Fe2VCl8 (C2/m) by r2SCAN+U+rVV10 -> mean electron effective mass 25.00 electron masses
Ta3Ir (Pm-3n), 193Ir Mössbauer spectrum by r2SCAN -> isomer shift against Ir metal (Ir) 1.39 mm/s, quadrupole splitting (Ir) 0.00 mm/s